Within HISS, MgSc3Au2 (P4/mmm, tetragonal) is found to have a calculated band gap of 0.00 eV.